Calculated properties

formula & symmetry & system & functional & remark & result \\
\hline
reaction Mo(PhEt)2* → Mo(PhEt)* + PhEt* on Mo(110) precovered with 9.1 CO per nm² & - & 1.75 nm² cell, PhEt: ethylbenzene & RPBE//rev-vdW-DF2 & includes a transfer of charge that depends on the cell, and is probably overstated; the path may rise further; only an estimate, as no saddle converged & activation energy (Ea) relative to the adsorbed reactant state 3.80 eV \\
pristine wurtzite ZnO(10-10) & - & N atom (in H3N2; bonded to H and N, and to Zn of the surface) of the adsorbed product of the step N2H4 → NHNH2* + H* (N2H4 dissociates at a bond to H), 0.75 nm⁻² coverage & r2SCAN ΔSCF on r2SCAN+rVV10 geometries & the product may have lower forms & N 1s binding energy (referenced to the vacuum level of the adsorbate-free surface, calibrated to one measured line) 403.38 eV \\
OH-terminated m-HfO2(-111) (terminal OH: 2.3 nm⁻², bridging OH: 2.3 nm⁻²) & - & N atom (bonded to H, and to O and 2 Hf of the surface) of intact adsorbed NH, 0.76 nm⁻² coverage & HSE06 ΔSCF on r2SCAN+rVV10 geometries & its lab check passed, but had no case like this & N 1s binding energy (referenced to the vacuum level of the adsorbate-free surface, calibrated to one measured line) 404.55 eV \\
interstitial H near the interface of SiO2 on Si0.75Ge0.25(110) strained to Si & - & 9.5 Å into the Si0.75Ge0.25 from interface 2, bonded to 2 Si at charge +1, bonded to 1 Si at charge -1 & HSE & one site in one model; a metastable level; this method missed its lab check & (+1/0) charge transition level above the VBM of Si0.75Ge0.25 0.74 eV; distance below the Si0.75Ge0.25 CBM of the Fermi level at which charge states +1 and 0 have equal formation energy 0.15 eV; thermodynamic transition level ε(+1/0) relative to the valence band maximum of amorphous SiO2 4.59 eV; energy from the +1/0 transition level up to the amorphous SiO2 CBM 2.88 eV; (0/-1) charge transition level above the VBM of Si0.75Ge0.25 0.21 eV; distance below the Si0.75Ge0.25 CBM of the Fermi level at which charge states 0 and -1 have equal formation energy 0.69 eV \\
gaseous MnO2F & - & name: fluorodioxomanganese & binary-encounter-Bethe (BEB) theory on Hartree-Fock orbitals with an ωB97M-V threshold & not checked against measurements; its ionization threshold is unsure; Hartree-Fock's electronic state differs from DFT's, so it's rougher; a ground state's spin is unsure & ionization rate constant Kiz for Maxwellian electrons at Te = 2 eV 2e-17 m³/s \\
Si & - & Au_Si-Sb_Si complex, Q = +1, S = 1/2, point group ~Cs & PBEsol on HSE06 geometries & the ground state is unsure & total spin-up minus spin-down population of the Au atoms 0.14 electrons; total spin-up minus spin-down population of the Sb atoms 0.02 electrons; total spin-up minus spin-down population of the Si atoms 0.84 electrons \\
amorphous InGaO_x (In/Ga = 2/1) & - & In atom (neighbours O at 2.14, 2.15, 2.15, 2.32 and 2.55 Å; H at 1.74 Å; nearest metal Ga at 3.24 Å; 1.74 Å from the defect) at interstitial H (charge -1; as H on metal; nearest metals In at 1.7 Å, In at 2.7 Å, In at 2.9 Å, In at 3.3 Å and In at 3.4 Å) & r²SCAN & such values missed their lab check, which had only other elements; a learned potential made the glass; usually not the lowest form at this charge; includes a lasting rearrangement of the glass & indium-115 quadrupolar coupling C_Q -388 MHz; electric field gradient asymmetry parameter 0.53 \\
bilayer of H-WSTe (S-W-Te from the bottom) in AbA CaC stacking & - & bottom-up stacking notation, uppercase anions & DFT-LDA & not checked against measurements; rough, as the gap is nearly or fully closed & relative energy with respect to AbA BcB stacking 22.33 meV per unit cell; spacing of the atomic planes bounding the van der Waals gap 3.209 Å; ΔV (top vacuum − bottom vacuum) 2565.6 mV; wavenumber of the rigid-layer shear mode 13.5 1/cm; interlayer breathing mode frequency in the rigid-layer approximation 25.5 1/cm \\
amorphous multicomponent oxide with In, Ga and Zn cations in a mole ratio of 1:1:2 & - & O atom (neighbours Ga at 1.82 Å (which has 4 O), Zn at 1.90 Å (4 O), In at 2.10 Å (6 O)), non-defective cell, melt-quench realization 7, spectrum broadened by 1 eV, photon energies calibrated using the experimental ZnO peak & r2SCAN with half a core hole & not checked against measurements; a learned potential made the glass & O K-edge XANES peak height (absolute cross section, peak 1 of 2) 1.05 Mb; σ_peak (O K-edge, 2nd of 2 peaks) 0.90 Mb \\
intermediate in the aqueous cleavage of the Si-C bond of Si(OH)3-CH3 (a cluster model of a low-k organosilicate) by acid hydrolysis with H3O⁺ & - & no further explicit waters, etchant at 1 mol/L, direct path with no adduct; at this point: with the bond whole & B3LYP-D4/C-PCM & - & length of the Si–C bond to the leaving group 2.486 Å \\
bare TiC(100) & - & ordered monolayer of the phosphonic acid C8H19O3P (R-PO(OH)2 → RPO3H* + ½ H2, R = octyl), 4.29 molecules per nm², 2 per cell & optB88-vdW on rev-vdW-DF2 geometries & not checked against measurements; noisy by about 0.05 eV & work function of the unfunctionalized surface 4.70 eV \\
alpha-Al2O3 & R-3c & Rh_Al defect, charge +1, spin 1/2, about C1 symmetry, nucleus: O with 3 Al at 1.86 to 2.01 Å and 1 Rh at 1.95 Å, 1.95 Å from the atom with the most spin & r2SCAN on HSE06 geometries & - & ¹⁷O CQ -4.67 MHz; Voronoi spin population of the atom 0.066 electrons \\